With r2SCAN on r2SCAN+rVV10 geometries, we obtain for a Pca2_1 Hf0.5Zr0.5O2 (001) slab in vacuum (6 cation layers) (c is the polar axis, cation planes alternate between Hf and Zr, added ion pairs (H⁺ on the negative surface, OH⁻ on the positive), 3 per 1×2 cell of 53 Å²) (remark: not checked against measurements; includes the effect of the field from its faces' net charge; rough, as the bare film leaves this phase) a reaction energy relative to the bare film per pair of charges added to the surfaces, with uptake of H2O (negative if favorable) of -1.462 eV.